Mg3Al2N4 (space group C2/c)
functional: r2SCAN with spin–orbit coupling
valence spin splitting: 0.00 meV
valence spin splitting coefficient α: 0.00 eV Å
conduction spin splitting: 0.00 meV
conduction spin splitting coefficient α: 0.00 eV Å

Au1 C1 Cs5 O5 (space group Pmm2)
functional: r2SCAN with spin–orbit coupling
valence spin splitting: 8 meV
valence spin splitting coefficient α: 0.18 eV Å
conduction spin splitting: 0.00 meV

Bi1 Ca1 La1 O6 Sr1 (space group P-4n2)
functional: r2SCAN with spin–orbit coupling
valence spin splitting: 0.00 meV
conduction spin splitting: 0.00 meV

C14H17N3O2 (space group P-1)
functional: r2SCAN with spin–orbit coupling
valence spin splitting: 0.00 meV
valence spin splitting coefficient α: 0.00 eV Å
conduction spin splitting: 0.00 meV
conduction spin splitting coefficient α: 0.00 eV Å

CsTlSnO3 (space group C2/c)
functional: r2SCAN with spin–orbit coupling
valence spin splitting: 0.00 meV
valence spin splitting coefficient α: 0.00 eV Å
conduction spin splitting: 0.00 meV
conduction spin splitting coefficient α: 0.00 eV Å

Cs1 I6 K5 (space group C2/m)
functional: r2SCAN with spin–orbit coupling
valence spin splitting: 0.00 meV
valence spin splitting coefficient α: 0.00 eV Å
conduction spin splitting: 0.00 meV
conduction spin splitting coefficient α: 0.00 eV Å

As2 Ba2 Zn1 (space group Cmc21)
functional: r2SCAN with spin–orbit coupling
valence spin splitting: 0.00 meV
valence spin splitting coefficient α: 0.07 eV Å
conduction spin splitting: 20 meV

Ca1 Cd2 F6 (space group P42/mnm)
functional: r2SCAN with spin–orbit coupling
valence spin splitting: 0.00 meV
valence spin splitting coefficient α: 0.00 eV Å
conduction spin splitting: 0.00 meV
conduction spin splitting coefficient α: 0.00 eV Å

Al2 O3 (space group P21/c)
functional: r2SCAN with spin–orbit coupling
valence spin splitting: 0.00 meV
valence spin splitting coefficient α: 0.00 eV Å
conduction spin splitting: 0.00 meV
conduction spin splitting coefficient α: 0.00 eV Å

Bi1 Nb1 O6 Ra2 (space group R-3)
functional: r2SCAN with spin–orbit coupling
valence spin splitting: 0.00 meV
valence spin splitting coefficient α: 0.00 eV Å
conduction spin splitting: 0.00 meV
conduction spin splitting coefficient α: 0.00 eV Å

Ce1 Cs2 Na2 S4 (space group C2/m)
functional: r2SCAN with spin–orbit coupling
valence spin splitting: 0.00 meV
valence spin splitting coefficient α: 0.00 eV Å
conduction spin splitting: 0.00 meV
conduction spin splitting coefficient α: 0.00 eV Å

F6 Ge1 In1 Tl1 (space group P3m1)
functional: r2SCAN with spin–orbit coupling
valence spin splitting: 1 meV
conduction spin splitting: 330 meV